wurtzite ZnO, vacancy–hydrogen complex (V(Zn)–H(i)), μ_tot(q = +1) = 2 μB, μ_tot(q = 0) = 1 μB
functional: DD-r2SCAN
donor level (0/+) above E_v: 0.76 eV
donor ionization energy (0/+): 2.59 eV

a shorted capacitor of tetragonal (P4mm) PbZr0.5Ti0.5O3 (001) between Al(001) electrodes, 16 cation planes thick, ending in (Zr,Ti)O2 below and PbO above, ordered alloy, fcc Al strained to fit the film, abrupt single-domain model, at the top electrode
functional: RPBE on r2SCAN+rVV10 geometries
remark: the same calculation in r2SCAN+rVV10 missed its lab check; an electrode reconstructed; carriers spilled into the film in r2SCAN+rVV10, so barriers and fields reflect a pinned band edge, not the interface; includes any change in the interface's bonding
ferroelectric modulation of the electron barrier height (polarisation away from minus towards the electrode): 0.41 eV

amorphous Ga-Zn oxide (Ga:Zn = 1:2), O atom (bonded to 1 Ga and 3 Zn at 1.88 to 2.06 Å), defect-free, quenched sample 6
functional: r2SCAN with semicore states
remark: such values missed their lab check; a learned potential made the glass
¹⁷O quadrupolar coupling constant C_Q: -2.03 MHz

CHCHCCHC adsorbed on the Ir (100) facet
functional: rev-vdW-DF2
q_ads (Bader): -0.66 e
work function change upon adsorption at one adsorbate per 1.19 nm²: -0.69 eV
highest adsorbate normal-mode frequency (harmonic approximation): 3038 1/cm

rutile SnO2 (space group P42/mnm), iridium-on-tin substitution (Ir(Sn)), most stable configuration of each charge state
functional: HSE06 hybrid DFT
remark: the supercell may bias an open shell's anisotropy; not checked against measurements
dΔE_f/dε for (001) in-plane biaxial strain (positive in tension), q = +2, ε_F = 0 at the VBM: 126 meV/%
dE^f/dε under [100] uniaxial tension, charge state +2, E_F = E_V: 26 meV/%

amorphous SiO2 with 4.1 F/nm², etch step (*O)SiF3 + Cl(g) → *O• + SiClF3(g) (Cl• breaking the last Si-O back bond, from the Si side; once the site has reacted with 2 HF), initial bond lengths at one Si site: Si–F 1.56, 1.57, 1.57 Å, Si–O 1.60 Å, cell area 1.45 nm²
functional: RPBE//r2SCAN+rVV10
remark: not checked against measurements; one patch of a glass that a learned potential made; one site of one small amorphous model; the surface is metastable, as it has a lower form; without the halogen atom's spin-orbit coupling
pre-reaction adsorption energy, negative for a bound state: 0.18 eV
ΔE_rxn (separated reactants → separated products): 0.63 eV
reaction energy with products still adsorbed, relative to the separated reactants: 0.98 eV

Ge(111), with one H on each top Ge atom, etch step (*Ge)3Ge(NH2) + HCl(g) → (*Ge)2GeCl(NH2) + *GeH (HCl breaking the Ge-Ge back bond), 1.25 nm² cell
functional: r2SCAN+rVV10
remark: not checked against measurements
ΔE_rxn (separated reactants → product): 0.28 eV

ZrO2 in the polar orthorhombic Pca2_1 structure with Mg replacing 3.12% of the cations and O vacancies on 1.56% (compensating) and 3.12% (uncompensated) of the O sites, stress-free, one SQS (Zr31MgO61), homogeneous switching, polar layers become spacers and spacers become polar
functional: DFT (PBEsol)
remark: the same calculation in r2SCAN+rVV10 missed its lab check; real films switch at far lower fields
ideal coercive field from the steepest point of the switching energy profile, forward: 7.3 MV/cm
intrinsic coercive field for backward switching, from the steepest slope of the energy path: 3.2 MV/cm

m-HfO2, niobium–silicon complex (Nb(Hf)–Si(Hf)), most stable configuration of each charge state
functional: DD-r2SCAN
remark: not checked against measurements
charge-state -1 relaxation volume, Fermi level pinned to the valence band edge: -3.0 Å³
V_rel (q = -1, E_F = CBM): -4.3 Å³

AlN(10-10) surface with every topmost Al capped by one NH2 and every topmost N by one H, C atom (bonded to 3 H and Al; C-Al 1.97 Å) of intact adsorbed AlMe3, coverage 1.08 × 10¹⁴ cm⁻²
functional: r2SCAN ΔSCF on r2SCAN+rVV10 geometries
remark: its lab check passed, but had no case like this
C 1s binding energy (referenced to the vacuum level of the adsorbate-free surface, calibrated to one measured line): 287.04 eV

one Cs atom on free-standing monolayer 1H-NbS2 with two S vacancies, one in each face and as close as they can be, where it lands, in a periodic sheet of 46 atoms
functional: rev-vdW-DF2
work function of the atom-bearing side: 4.69 eV

Ta (space group Im-3m), V on Ta's site at the 1/2⟨111⟩ screw dislocation, Burgers vector 1/2⟨111⟩, line along ⟨111⟩, one defect per 8.5 Å of line
functional: DFT (PBEsol)
nearest-neighbor distance of V at the dislocation core: 2.69 Å
Löwdin charge on V at the dislocation core: 0.36 e
distance from the dislocation core center to the most stable site: 2.9 Å
ΔV/V (Voronoi) of its most favorable site in the clean core: 0.6 %